HSE06 hybrid DFT gives the Mn_Ga–Beᵢ complex in wurtzite gallium(III) nitride (charge +2, spin 2, about Cs symmetry, nucleus: Ga with 4 N at 1.94 to 1.98 Å, 3.22 Å from the atom with the most spin) (remark: the isotropic part lacks core polarization) a smallest-magnitude principal value of the ⁶⁹Ga hyperfine tensor of 16.6 MHz, a ⁶⁹Ga principal hyperfine coupling constant (second largest in magnitude) of 16.6 MHz and a gallium-69 hyperfine parameter along the principal axis of strongest coupling of 19.1 MHz.